First-principles data

orthorhombic WTcSiP (space group Pmm2, orthorhombic), spin-orbit: if heavy
functional: the bands' velocities (r2SCAN, with PBEsol's spin-orbit correction)
unscreened plasma frequency (r2SCAN, spin-orbit corrected where applicable): 4.67 eV

Pt3Zn2Ga (space group Pmmm), spin-orbit: if heavy
functional: the bands' velocities (r2SCAN, with PBEsol's spin-orbit correction)
unscreened plasma frequency (r2SCAN, spin-orbit corrected where applicable): 6.85 eV

Hf4GaSnC2 (space group P-6m2), spin-orbit: if heavy
functional: the bands' velocities (r2SCAN, with PBEsol's spin-orbit correction)
unscreened plasma frequency (r2SCAN, spin-orbit corrected where applicable): 4.22 eV

Heusler MgNi2Sn, spin-orbit: if heavy
functional: the bands' velocities (r2SCAN, with PBEsol's spin-orbit correction)
unscreened plasma frequency (r2SCAN, spin-orbit corrected where applicable): 6.49 eV